{"formula": "Sc5SiSe4", "sg": "I4/m", "xc": "GGA-PBEsol", "remark": "without LO-TO splitting", "highest optical phonon frequency at Γ [1/cm]": 364}
{"formula": "Hg2ZnSTe2", "sg": "P3m1", "xc": "Stillinger-Weber (force field)", "remark": "without LO-TO splitting", "highest optical phonon frequency at Γ [1/cm]": 392}
{"formula": "In3NAsSb", "sg": "Cm", "xc": "GGA-PBEsol", "remark": "without LO-TO splitting", "highest optical phonon frequency at Γ [1/cm]": 494}
{"formula": "Cs2BaCd2Se4", "sg": "C2/m", "xc": "GGA-PBEsol", "remark": "without LO-TO splitting", "highest optical phonon frequency at Γ [1/cm]": 194}
{"formula": "LaY2Ni4Zn2", "sg": "C2/m", "xc": "SevenNet-0 (machine-learned potential)", "remark": "without LO-TO splitting", "highest optical phonon frequency at Γ [1/cm]": 217}
{"formula": "ordered In0.8Ga0.2As0.8Sb0.2", "sg": "Imm2", "xc": "GGA-PBEsol", "remark": "without LO-TO splitting", "highest optical phonon frequency at Γ [1/cm]": 233}
{"formula": "MgRhSi2", "sg": "Cmcm", "xc": "GGA-PBEsol", "remark": "without LO-TO splitting", "highest optical phonon frequency at Γ [1/cm]": 359}
{"formula": "Mg3Y3PtSi2", "sg": "P-62m", "xc": "GGA-PBEsol", "remark": "without LO-TO splitting", "highest optical phonon frequency at Γ [1/cm]": 316}